HSE06 gives Ge substituting for As in La2AsSe (Pmmn) (1 in 8) a substitution energy E_sub of 1.52 eV.
r²SCAN predicts that the (101) surface plane of Ti-Nb-Mo compound TiNb4Mo5 (P4/mmm, tetragonal) (thickness t = 12.5 Å) has a work function of 3.77 eV.
PET-OMat-S+D3(BJ) (machine-learned potential) predicts that the Bi_{Te} defect (site 5 of 5) in Be3Zn3SeTe5 (P3m1, trigonal) (1/15 substitution) has a substitution energy E_sub of 1.83 eV.
PBEsol predicts that the Pd_{Al} defect in Zr3AlC2 MAX phase (P63/mmc, hexagonal) (1/6 substitution) has a substitution energy E_sub of 0.06 eV.
PBEsol gives the Vac_{Pt}[0] defect in Pt-Pd compound Pt2Pd (I4/mmm, tetragonal) (27-atom host supercell) a D(E) averaged from about 0.4 eV below to about 0.4 eV above EF of 1.500 states/eV per atom.
r²SCAN gives the Gd-Lu-Ti-Ir compound GdLuTi4Ir4 (Cmmm, orthorhombic) an excess enthalpy over a mechanical mixture of I4/mmm GdTi2Ir2 and I4/mmm LuTi2Ir2 of 0.203 meV/atom, an isotropic Poisson ratio (VRH) of 0.393, a longitudinal sound speed in the polycrystalline material of 4.266 km/s, a transverse sound velocity vt of the polycrystalline aggregate of 1.788 km/s and a Debye temperature (elastic) of 225.3 K.
rMS-RPBEl predicts that the (110) surface plane of Ca-Y-Au-Ag compound CaYAuAg (F-43m, cubic) (thickness t = 5.0 Å) has a work function of 2.70 eV.
HSE06 predicts that the Ca-Y-In compound Ca4YIn5 (P4/mmm, tetragonal) (remark: doubtful: it includes the strain energy of another functional's geometry) has a formation energy of -0.51 eV atom⁻¹.
PBEsol predicts that TiHf5Zr3 (P-62m) has a formation energy of 0.03 eV atom⁻¹.
HSE06 predicts that the Vac_{H}[0] defect (next to 1 S) in Cs2H2SSe (P1, triclinic) (36-atom host supercell) (remark: doubtful: differences from other cells or methods may come from unequal k-meshes, smearings or other settings) has a largest single-site spin moment (m_max) of 0.874 Bohr magnetons.
r²SCAN predicts that the Mg_{Cu} defect (9-fold site) in potassium copper selenide (KCu3Se2) (C2/m, monoclinic) (1/18 substitution) has a lattice parameter a of 15.26 Å, a b-axis length of 3.969 Å, a lattice constant c of 8.571 Å, a mean distance between the dopant and its 9 nearest neighbours of 2.794 Å and an atomic volume change ΔΩ/Ω0 of 1.834 %.
PET-MAD-S 1.6 (machine-learned potential) gives the Mg-Sn compound Mg2Sn5 (P4/mbm, tetragonal) a mean atomic volume of 25.1 Å³/atom.